A V_P[0] center in cubic aluminum phosphide (54-atom host supercell) was studied in r²SCAN+D3(BJ) (remark: doubtful), where its net magnetic moment of the simulation cell (spin only) equals 1 Bohr magnetons.

Within DFT-HSE06, a Pb_Ba center in cubic perovskite barium ruthenate (1-in-7 replacement) is found to have a net magnetic moment of the simulation cell (spin only) of 14 Bohr magnetons and a max. atomic spin moment m_s of 1.126 Bohr magnetons.

Ti substituting for Fe in rhombohedral BiFeO3 (R3c) (1 in 6) was studied in DFT-PBEsol (remark: doubtful: the moment doesn't fit the electron count, so bands are partly filled on this k-mesh), where its net magnetic moment of the simulation cell (spin only) equals 4.373 Bohr magnetons and its max. atomic spin moment m_s equals 3.651 Bohr magnetons.

A V_Si[0] center (site 2 of 2) in CSi₅N₈ (I4̄) (56-atom host supercell) was studied in DFT-PBEsol, where its net magnetic moment of the simulation cell (spin only) equals 4 Bohr magnetons and its max. atomic spin moment m_s equals 0.382 Bohr magnetons.

Within DFT-r2SCAN, a Zn_Al center (6-fold site) in alumina (Al₂O₃) (R3m) (1-in-14 replacement) is found to have a net magnetic moment of the simulation cell (spin only) of 1 Bohr magnetons and a max. atomic spin moment m_s of 0.119 Bohr magnetons.

F substituting for O (next to 2 Ta and 1 Y) in YScTa2O8 (P2) (12.5% F) was studied in PBE+rVV10L, where its net magnetic moment of the simulation cell (spin only) equals 0.999 Bohr magnetons and its max. atomic spin moment m_s equals 0.297 Bohr magnetons.

Within PBE0, a neutral P vacancy in zinc-blende InP (F-43m) (32-atom cell) (remark: doubtful) is found to have a net magnetic moment of the simulation cell (spin only) of 0.500 Bohr magnetons and a max. atomic spin moment m_s of 0.038 Bohr magnetons.

Within DFT (LDA), a Scᵢ[0] center in half-Heusler ScNiSb (24-atom host supercell) (remark: doubtful: the moment doesn't fit the electron count, so bands are partly filled on this k-mesh) is found to have a net magnetic moment of the simulation cell (spin only) of 0.721 Bohr magnetons and a max. atomic spin moment m_s of 0.092 Bohr magnetons.

Within DFT-r2SCAN, a V_Cd[0] center (next to 3 S and 1 Te) in ordered Cd₀.₅Mg₀.₂₅Zn₀.₂₅S₀.₇₅Te₀.₂₅ (Pm) (32-atom host supercell) (remark: doubtful: the moment doesn't fit the electron count, so bands are partly filled on this k-mesh) is found to have a net magnetic moment of the simulation cell (spin only) of 1.616 Bohr magnetons and a max. atomic spin moment m_s of 0.363 Bohr magnetons.

Within PBE+D3(BJ), a Sb_S center in barium sulfide (BaS) (I4/mmm) (12.5% Sb-doped, under +1% (001) epitaxial strain) is found to have a net magnetic moment of the simulation cell (spin only) of 0.930 Bohr magnetons and a max. atomic spin moment m_s of 0.253 Bohr magnetons.

Within DFT (LDA), a Sb_Te center (site 3 of 3) in ordered MoSe₀.₅Te₁.₅ (P3m1) (1-in-12 replacement) (remark: doubtful) is found to have a net magnetic moment of the simulation cell (spin only) of 0.000 Bohr magnetons and a max. atomic spin moment m_s of 0.000 Bohr magnetons.

Within DFT-PBE, an As_S center in sulfur (S) (P3₂21) (1-in-27 replacement) is found to have a net magnetic moment of the simulation cell (spin only) of 1 Bohr magnetons and a max. atomic spin moment m_s of 0.281 Bohr magnetons.

Within DFT-PBEsol, a V_Cr[0] center in manganese chromite (MnCr₂O₄) (I4₁md) (28-atom host supercell) (remark: doubtful: the moment doesn't fit the electron count, so bands are partly filled on this k-mesh) is found to have a net magnetic moment of the simulation cell (spin only) of 1.492 Bohr magnetons and a max. atomic spin moment m_s of 4.127 Bohr magnetons.

Within DFT-PBE, a neutral Ta interstitial in KTaO3 (Pm-3m) (40-atom cell) (remark: doubtful: the moment doesn't fit the electron count, so bands are partly filled on this k-mesh) is found to have a net magnetic moment of the simulation cell (spin only) of 1.963 Bohr magnetons and a max. atomic spin moment m_s of 0.579 Bohr magnetons.

Within DFT-PBEsol, a V_N[0] center (site 2 of 2) in beta-silicon nitride (P6₃/m) (28-atom host supercell) is found to have a net magnetic moment of the simulation cell (spin only) of 1 Bohr magnetons and a max. atomic spin moment m_s of 0.107 Bohr magnetons.

Within DFT-r2SCAN, a Sb_Se center (site 2 of 2) in ordered SrSe₀.₅S₀.₅ (P4/nmm) (25% Sb substitution) (remark: doubtful: the moment doesn't fit the electron count, so bands are partly filled on this k-mesh) is found to have a net magnetic moment of the simulation cell (spin only) of 0.664 Bohr magnetons and a max. atomic spin moment m_s of 0.208 Bohr magnetons.

A neutral Mn vacancy in MnPd (Pm-3m) (32-atom cell) was studied in DFT (LDA), where its net magnetic moment of the simulation cell (spin only) equals 4.201 Bohr magnetons and its max. atomic spin moment m_s equals 3.581 Bohr magnetons.

Within DFT-HSE06, Cl substituting for S in PtS2 (P-3m1) (under -0.8% of biaxial strain in the (0001) plane, 1 in 18) (remark: doubtful) is found to have a net magnetic moment of the simulation cell (spin only) of 0.000 Bohr magnetons and a max. atomic spin moment m_s of 0.000 Bohr magnetons.

Within LAK, a Ga_Se[0] center (site 1 of 3) in ordered GaSe₀.₇₅S₀.₂₅ (P3m1) (32-atom host supercell) (remark: doubtful: the moment doesn't fit the electron count, so bands are partly filled on this k-mesh) is found to have a net magnetic moment of the simulation cell (spin only) of 0.778 Bohr magnetons and a max. atomic spin moment m_s of 0.170 Bohr magnetons.

A S_N center in B1 aluminum nitride (1-in-27 replacement) was studied in AM05 (remark: doubtful), where its net magnetic moment of the simulation cell (spin only) equals 0.298 Bohr magnetons and its max. atomic spin moment m_s equals 0.032 Bohr magnetons.

Within PBEsol+D3(BJ), a Se_Cl center in matlockite-type SrFCl (P4/nmm) (1-in-8 replacement) is found to have a net magnetic moment of the simulation cell (spin only) of 1 Bohr magnetons and a max. atomic spin moment m_s of 0.638 Bohr magnetons.

A neutral Ge vacancy (next to 1 Ge and 3 Si) in Ge2Si (P3m1) (24-atom cell) was studied in DFT-PBE (remark: doubtful), where its net magnetic moment of the simulation cell (spin only) equals 0.179 Bohr magnetons and its max. atomic spin moment m_s equals 0.030 Bohr magnetons.

A Sn_Nb center in TiNbCo₄ (F4̄3m) (1-in-4 replacement) was studied in RPBE (remark: doubtful), where its net magnetic moment of the simulation cell (spin only) equals 5.982 Bohr magnetons.

Within vdW-DF-cx, a Sb_S center (next to 4 Cd) in Cd₂ZnS₃ (P3m1) (1-in-12 replacement) (remark: doubtful: the moment doesn't fit the electron count, so bands are partly filled on this k-mesh) is found to have a net magnetic moment of the simulation cell (spin only) of 0.556 Bohr magnetons and a max. atomic spin moment m_s of 0.268 Bohr magnetons.